TiCrRuGe (F-43m); DFT (PBE); net spin moment 0.49 μ_B/atom